First-principles data

formula, space group, system, functional, remark, defect formation enthalpy ΔH_f [eV]
Ta4MnS8, P63/mmc, "neutral Mn-on-Ta antisite (site 2 of 2), 26-atom cell, from the pure elements", optB86b-vdW, doubtful: it includes the strain energy of another functional's geometry, 1.99
In2AlP3, P3m1, "neutral P-on-Al antisite, 24-atom cell, from the pure elements", SevenNet-l3i5 (machine-learned potential), -, 2.23
cubic perovskite BaMoO3, Pm-3m, "neutral Mo vacancy, 40-atom cell, from the pure elements", r²SCAN, doubtful: the cell's symmetry or starting geometry may have kept it from a lower structure, 2.02
Sn4GeSeTe4, Cm, "neutral Ge-on-Sn antisite (site 4 of 4), 30-atom cell, from the pure elements", PET-OMAD-S (machine-learned potential), -, 0.44
2H-tantalum disulfide, P6_3/mmc, "V(Ta)^×, 24-atom cell, S-rich", GGA-PBEsol, doubtful: it includes the strain energy of another functional's geometry, 1.95
fluorite-type platinum dialuminide, Fm-3m, "V(Pt)^×, 48-atom cell, Pt-rich", GGA-PBEsol, doubtful: it includes the strain energy of another functional's geometry, 3.70
Cr2VO4, Fd-3m, "neutral O vacancy, 28-atom cell, from the pure elements", GGA-PBE, doubtful: it includes the strain energy of another functional's geometry, 4.83
CdSnO3 (cadmium metastannate), C2/m, "V(O)^× (next to 1 Cd and 2 Sn), 30-atom cell, from the pure elements", WC, doubtful: it includes the strain energy of another functional's geometry, 3.45